{"formula": "Li5BiS4", "sg": "R-3m", "xc": "r2SCAN+D4", "crystal density [g/cm^3]": 3.42, "energy above the lowest-energy combination of other phases [meV atom⁻¹]": 21}
{"formula": "orthorhombic intermetallic LaRhTl2", "sg": "No. 63", "xc": "PBE", "mean atomic volume [Å³ per atom]": 24.9}
{"formula": "trigonal cesium copper selenide CsCu3Se2", "sg": "No. 164", "xc": "PBE", "calculated Eg [eV]": 1.63}
{"formula": "orthorhombic UFe2SiC", "sg": "No. 63", "xc": "r2SCAN", "formation energy from the elements [eV atom⁻¹]": -0.31}
{"formula": "rhombohedral intermetallic La2Cu11Ga6", "sg": "No. 166", "xc": "PBE", "net magnetization [μB/atom]": 0.00}
{"formula": "tetragonal Mg2SiS4", "sg": "No. 121", "xc": "r2SCAN+rVV10", "formation energy from the elements [eV atom⁻¹]": -1.27}
{"formula": "HfAuAl", "sg": "F-43m", "xc": "r2SCAN", "crystal density [g/cm^3]": 10.95, "cohesive energy [eV atom⁻¹]": 5.06}
{"formula": "orthorhombic AgCr2Te3I", "sg": "No. 46", "xc": "r2SCAN", "energy above the lowest-energy combination of other phases [meV atom⁻¹]": 14}
{"formula": "orthorhombic calcium rhenium carbide Ca2ReC2", "sg": "No. 62", "xc": "r2SCAN", "formation energy from the elements [eV atom⁻¹]": -0.14}
{"formula": "tetragonal cesium gadolinium oxide Cs5GdO4", "sg": "No. 82", "xc": "PBE", "formation energy from the elements [eV atom⁻¹]": -1.58}
{"formula": "Ba2(CN2)Cl2", "sg": "C2/m", "xc": "r2SCAN+rVV10", "crystal density [g/cm^3]": 3.74, "energy above the lowest-energy combination of other phases [meV atom⁻¹]": -11, "cohesive energy [eV atom⁻¹]": 5.36}
{"formula": "BaYMn2O5", "sg": "P4/nmm", "xc": "r2SCAN+U", "crystal density [g/cm^3]": 5.86, "energy above the lowest-energy combination of other phases [meV atom⁻¹]": -9, "density of states at the Fermi level [per eV per atom]": 0.07}